Calculated properties

the Σ99 (557)[1-10] symmetric tilt grain boundary in fcc Ir / r2SCAN (remark: this method missed its lab check; a lower structure may exist) / grain boundary energy 1.514 J/m² / excess volume per area 0.25 Å
Σ85 (13 1 0)[001] symmetric tilt grain boundary in bcc Mo / RPBE (remark: the same calculation in r2SCAN missed its lab check; may depend on the cell's size) / grain boundary energy 1.172 J/m²
Σ31 (651)[-111] symmetric tilt grain boundary in CsCl-type NiAl / PBEsol (remark: not checked against measurements; a lower structure may exist; may depend on the cell's size) / grain boundary energy 1.115 J/m²
the (-121) twin boundary in monoclinic ZrO2 / r2SCAN (remark: not checked against measurements; a lower structure may exist) / grain boundary energy 1.569 J/m² / excess volume per area 0.29 Å
the Σ35 (513)[11-2] symmetric tilt grain boundary in diamond-cubic Si / PBEsol (remark: not checked against measurements) / grain boundary energy 0.384 J/m²
asymmetric 45.0° grain boundary (4 -4 1)/(-1 -14 10) (Σ99) in fcc Cu / PBEsol (remark: not checked against measurements) / grain boundary energy 1.05 J/m²
the Σ21 (4-21)[11-2] symmetric tilt grain boundary in CsCl-type RuAl / r2SCAN (remark: not checked against measurements) / grain boundary energy 1.715 J/m² / excess volume per area 0.39 Å
the Σ83 (119)[1-10] symmetric tilt grain boundary in rock-salt TaC / r2SCAN (remark: not checked against measurements) / grain boundary energy 2.034 J/m² / excess volume per area 0.53 Å